When the reaction Zn-O + HBr → Zn-Br + H-O of one molecule with one Zn-O bond in amorphous InGaZnO4 (lowest found in a search over such bonds) is calculated with PBE0-D3(BJ) on r2SCAN+rVV10 geometries (remark: the same calculation in r2SCAN+rVV10 missed its lab check on reaction energies; a learned potential made the glass; the search is unsure in glasses with a metal; the attacked bond doesn't fully break), the reaction energy relative to the gas-phase molecule and the pristine glass (negative = exothermic) is -1.07 eV.

We ran r2SCAN+rVV10//rev-vdW-DF2 on *CH2C(O)CHC(O)O + *O → *CHC(O)CHC(O)O + *OH on Pt(111) (remark: not checked against measurements) and found that its ΔrE for separately adsorbed species is 0.33 eV.

When *NiCl2 + *H → *NiCl + *HCl on Ni(111) is calculated with rev-vdW-DF2 (remark: this method puts whole depositions too far uphill), the ΔrE for separately adsorbed species is 1.83 eV.

We ran RPBE//r2SCAN+rVV10 on the etch step CCl4(g) → C (on 5 W) + 4 Cl (each on 2 W) (CCl4 breaking its C-Cl bond) on bare tetragonal W2N(001), of the β-Mo2N type (1.46 nm² slab cell) (remark: not checked against measurements; its electronic state is in doubt; the surface is metastable, as it has a lower form) and found that its energy of reaction, separated reactants to product is -8.52 eV.

When the etch step *OH + *OH → *O + H2O(g) (H2O forming from OH and a neighbouring OH; once the site has reacted with 2 HF) on bare monoclinic WO3(001) (1.08 nm² cell) is calculated with rev-vdW-DF2//r2SCAN+rVV10 (remark: not checked against measurements; the initial surface may have a lower form), the E_rxn to the isolated products is 1.74 eV and the ΔE to the adsorbed final state, prior to desorption is -0.31 eV.

When the HBr* to Br* + H* step over Al-terminated D023 ZrAl3(110) is calculated with r2SCAN+rVV10//rev-vdW-DF2 (remark: not checked against measurements), the ΔrE for separately adsorbed species is -2.06 eV.

When Mo(NH2)(PF3)2(ad) → Mo(NH)(PF3)2(ad) + H(ad) on β-Mo2N(001) (Mo/N-terminated) is calculated with optB88-vdW//rev-vdW-DF2 (remark: this method puts whole depositions too far uphill), the ΔrE for separately adsorbed species is 0.10 eV.

When the reaction Ru(acac)2* + O* → Ru(acac)* + CH3C(O)2CHC(CH3)O* on Ru(10-11) (acac: acetylacetonate) is calculated with RPBE//rev-vdW-DF2 (remark: this method puts whole depositions too far uphill; close to its periodic image, so may depend on the cell's size), the ΔrE for separately adsorbed species is 0.13 eV.

We ran r2SCAN+rVV10 on the reaction Si-O + NH3 → Si-NH2 + H-O of one molecule with one Si-O bond in vitreous La2Si2O7 (attack on Si with 4 O ligands, at one bond of length 1.63 Å selected for a low TS, leaving O attached to 1 Si and 2 La at 100° and 130° relative to the bond) (remark: this method missed its lab check on reaction energies; a learned potential made the glass; other bonds change too; the search is unsure in glasses with a metal; includes a lasting rearrangement of the glass) and found that its reaction energy relative to the gas-phase molecule and the pristine glass (negative = exothermic) is -0.29 eV.

We ran ωB97M-V//r2SCAN+rVV10 on the etch step (*N)SiF3 + HF(g) → *NH + SiF4(g) (HF breaking the last Si-N back bond; once the site has reacted with 2 HF; the site also has a dative bond) on β-Si3N4(0001) passivated by 6.0 NH2 and 6.0 NH per nm² (1.50 nm² slab cell) (remark: not checked against measurements; other bonds change too; the by-product is still bonded; the reference surface relaxed to a lower form) and found that its ΔE_rxn (separated reactants → adsorbed products, before desorption) is -1.35 eV and its energy to desorb the gaseous product is 0.81 eV.

When scission of surface-bound CHCHCCCH into surface-bound C2H2 and CHCC on the Co/Si termination of CoSi2(110) is calculated with RPBE//rev-vdW-DF2 (remark: not checked against measurements; the surface itself rearranges), the ΔrE for separately adsorbed species is 0.23 eV.

We ran optB88-vdW//rev-vdW-DF2 on adsorbed Al(CH3)I → adsorbed Al(CH3) + adsorbed I on θ-CuAl2(101) with Al/Cu termination (remark: this method puts whole depositions too far uphill) and found that its ΔrE for separately adsorbed species is -0.04 eV.